Simulation summary

Fm-3m ZrO2(110) on Fm-3m K2O(110) by r2SCAN+rVV10 → ideal work of separation (W_sep) 2.17 J m-2, shortest nearest-neighbor distance across the interface 1.96 Å, interface dipole potential 2.38 eV
CsCl-type HoHg(100)/HfO2(010) [Pbca] stack by r2SCAN+rVV10 (remark: this method failed a lab check: work of separation) → ideal work of separation (W_sep) 3.62 J m-2
corundum-type Mg4Nb2O9(0001)/layered LiNbO2(0001) stack by r2SCAN+rVV10 → ideal work of separation (W_sep) 2.56 J m-2, shortest nearest-neighbor distance across the interface 1.97 Å, interface dipole potential 1.07 eV
rutile IrO2(100)/chalcopyrite AgInTe2(110) stack by r2SCAN+rVV10 (remark: this method failed a lab check: work of separation) → ideal work of separation (W_sep) 1.35 J m-2
Ga(010)/MoC(10−11) (tungsten carbide structure) interface by r2SCAN+rVV10 → separation work 2.86 J m-2, W_ad (capped at 2γ_metal) 2.64 J m-2, wetting angle θ 0 degrees, interfacial distance 1.75 Å
K(110) on C-ended WC(0001) (tungsten carbide structure) by r2SCAN+rVV10 → separation work 1.77 J m-2, W_ad (capped at 2γ_metal) 0.26 J m-2, wetting angle θ 0 degrees, interfacial distance 2.18 Å
P63/mmc Re(10-11) on F-43m ZnS(110) by r2SCAN+rVV10 (remark: this method failed a lab check: work of separation) → ideal work of separation (W_sep) 2.35 J m-2
Y(0001)/V2C(111) (ζ-Fe2N structure) interface by r2SCAN+rVV10 → separation work 3.18 J m-2, W_ad (capped at 2γ_metal) 2.42 J m-2, wetting angle θ 0 degrees, interfacial distance 1.48 Å
half-Heusler DyNiSb(100)/trigonal Te(10-10) stack by r2SCAN+rVV10 → ideal work of separation (W_sep) 1.29 J m-2, shortest nearest-neighbor distance across the interface 2.40 Å, interface dipole potential -0.76 eV
Y(0001)/TaN(10−11) (ε-TaN structure) interface by r2SCAN+rVV10 (remark: this method failed its lab check) → separation work 3.36 J m-2, W_ad (capped at 2γ_metal) 2.42 J m-2, wetting angle θ 0 degrees
anti-Ruddlesden-Popper Ca4P2O(001)/cubic CdSe(110) stack by r2SCAN+rVV10 → ideal work of separation (W_sep) 0.61 J m-2, shortest nearest-neighbor distance across the interface 2.64 Å, interface dipole potential -1.60 eV
cubic LaCd(100)/tetragonal ZrO2(001) stack by r2SCAN+rVV10 (remark: this method failed a lab check: work of separation) → ideal work of separation (W_sep) 1.66 J m-2
body-centered tetragonal In(101)/hexagonal Hf(0001) stack by r2SCAN+rVV10 → ideal work of separation (W_sep) 2.74 J m-2, shortest nearest-neighbor distance across the interface 3.08 Å, V_CPD -0.67 eV
ε-Cu15Si4(110)/half-Heusler HoAuSn(110) stack by r2SCAN+rVV10 (remark: this method failed a lab check: work of separation) → ideal work of separation (W_sep) 2.86 J m-2
Fm-3m Al(100) on I41/amd Mo2N(001) by r2SCAN+rVV10 → ideal work of separation (W_sep) 2.82 J m-2, shortest nearest-neighbor distance across the interface 2.14 Å, V_CPD 0.63 eV
Y(0001)/Ti-ended Ti5Si3(10−11) (Mn5Si3 structure) interface by r2SCAN+rVV10 → separation work 2.93 J m-2, W_ad (capped at 2γ_metal) 2.42 J m-2, wetting angle θ 0 degrees, interfacial distance 1.90 Å
P63/mmc BN(0001) on P-3m1 Ge2Sb2Te5(0001) by r2SCAN+rVV10 → ideal work of separation (W_sep) 0.29 J m-2, shortest nearest-neighbor distance across the interface 3.66 Å, interface dipole potential -0.24 eV
Fm-3m VN(100) on C2/m Sc2Si2O7(010) by r2SCAN+rVV10 (remark: this method failed a lab check: work of separation) → ideal work of separation (W_sep) 1.16 J m-2
cubic GaAs(100)/tetragonal Cu2ZnGeSe4(001) stack by r2SCAN+rVV10 → ideal work of separation (W_sep) 1.33 J m-2, shortest nearest-neighbor distance across the interface 2.32 Å, interface dipole potential 0.44 eV
Pnma Sb2S3(100) on Fm-3m BaO(100) by r2SCAN+rVV10 → ideal work of separation (W_sep) 0.36 J m-2, shortest nearest-neighbor distance across the interface 3.26 Å, interface dipole potential 0.90 eV
trigonal Co2AlSi2(0001)/α-Ga(001) stack by r2SCAN+rVV10 → ideal work of separation (W_sep) 1.89 J m-2, shortest nearest-neighbor distance across the interface 2.34 Å, V_CPD 0.80 eV
hexagonal YB2(10-11)/tetragonal K2PdCl4(001) stack by r2SCAN+rVV10 (remark: this method failed a lab check: work of separation) → ideal work of separation (W_sep) 2.03 J m-2
P21/m Ta2Se3(10-1) on Fm-3m Co2MnSi(110) by r2SCAN+rVV10 → ideal work of separation (W_sep) 1.27 J m-2, shortest nearest-neighbor distance across the interface 2.38 Å, V_CPD -0.17 eV
MoSi2-type TaNi2(001)/pyrite-type CuS2(100) stack by r2SCAN+rVV10 → ideal work of separation (W_sep) 3.48 J m-2, shortest nearest-neighbor distance across the interface 2.15 Å, V_CPD -0.11 eV
hexagonal Pt2Ge(10-10)/tetragonal WSi2(001) stack by r2SCAN+rVV10 → ideal work of separation (W_sep) 3.71 J m-2, shortest nearest-neighbor distance across the interface 2.23 Å, V_CPD 0.56 eV
P63mc ZnO(10-10) on 4H SiC(11-20) by r2SCAN+rVV10 → ideal work of separation (W_sep) 2.80 J m-2, shortest nearest-neighbor distance across the interface 1.70 Å, interface dipole potential -1.37 eV
Ru(0001)/TaN(10−11) (ε-TaN structure) interface by r2SCAN+rVV10 → separation work 3.86 J m-2, W_ad (capped at 2γ_metal) 3.86 J m-2, wetting angle θ 79 degrees, interfacial distance 1.73 Å
P4mm PbTiO3(100) on Pa-3 RuTe2(100) by r2SCAN+rVV10 → ideal work of separation (W_sep) 0.48 J m-2, shortest nearest-neighbor distance across the interface 2.92 Å, interface dipole potential 0.26 eV
Ir(111) on CdF2(111) (fluorite structure) by r2SCAN+rVV10 (remark: this method failed a lab check: a work of adhesion's change between two substrates) → separation work 0.88 J m-2, W_ad (capped at 2γ_metal) 0.88 J m-2, wetting angle θ 134 degrees
CuZn(110)/Sr-ended SrHfO3(010) (orthorhombic perovskite structure) interface by r2SCAN+rVV10 (remark: this method failed a lab check: a work of adhesion's change between two substrates) → separation work 0.77 J m-2, W_ad (capped at 2γ_metal) 0.77 J m-2, wetting angle θ 122 degrees
Cu3Au(111)/B-ended Mo2B(001) (CuAl2 structure) interface by r2SCAN+rVV10 → separation work 3.23 J m-2, W_ad (capped at 2γ_metal) 3.23 J m-2, wetting angle θ 10 degrees, interfacial distance 1.60 Å
cubic Mg3NF3(100)/hexagonal CaIn2P2(10-10) stack by r2SCAN+rVV10 → ideal work of separation (W_sep) 0.68 J m-2, shortest nearest-neighbor distance across the interface 2.42 Å, interface dipole potential -1.43 eV